Formula & Symmetry & System & Theory & Remark & Result & experiment \\
\hline
RbAsH & P-1, triclinic & - & PBEsol & doubtful: it relaxed to a cell whose proportions differ from the given one's by over 8% & frequency of the highest optical mode at Γ in the computed cell 1933 cm-1 & - \\
CdHgZn$_{2}$Se$_{4}$ & P3m1, trigonal & shear strain of +6.75% between the [11-20] and [1-100] directions & r2SCAN+D3(BJ)+SOC & - & elastic strain energy 6.545 meV atom⁻¹; tangential stress 1.225 GPa & - \\
Zn2ScPd3 & P4/mmm & - & BEEF-vdW & - & frequency of the lowest Γ-point optical mode (negative values denote imaginary frequencies) 77.40 cm-1 & - \\
ordered AlSb$_{0.75}$As$_{0.25}$ & R-3m, rhombohedral & 3 GPa & r²SCAN & without LO-TO splitting & highest optical phonon frequency at Γ 299 cm-1 & - \\
HfS$_{2}$ & R-3m, rhombohedral & 1.5 GPa & GW (G0W0 from r2SCAN) & - & calculated VBM–CBM gap 1.89 eV & HfS2 (phase not stated) at ambient pressure: band gap = 2.0 eV (bulk) \\
CsInSe & Cmcm & - & HISS & doubtful: the gap is so narrow that the bands may be inverted & electron band mass 0.06 m_0 & - \\
ZrInSi2 & P4/mmm & - & LAK & doubtful & average electron speed at the Fermi level 6.714 10⁵ m/s & - \\
Pd$_{4}$Mg$_{3}$In$_{5}$ & P-43m, cubic & - & r²SCAN & - & mean density of states in a window of roughly ±0.4 eV centred on E$_{F}$ 0.430 states/eV per atom & - \\
LaHfNbO$_{6}$ & P-31c, trigonal & +1% (0001) biaxial strain & PBEsol & - & static k value 31.9 & - \\
La$_{2}$Hf$_{2}$O$_{7}$ & C2/m, monoclinic & - & LDA & doubtful: it includes the strain energy of another functional's geometry & heat of formation -3.73 eV atom⁻¹ & - \\
Ca$_{2}$SnGeTe$_{4}$ & P2/m, monoclinic & - & LDA & - & volume per atom 29.6 A^3/atom & - \\
Al$_{2}$In$_{2}$PAsSb$_{2}$ & Fmm2, orthorhombic & - & HSEsol & without LO-TO splitting & highest optical phonon frequency at Γ 376 cm-1 & - \\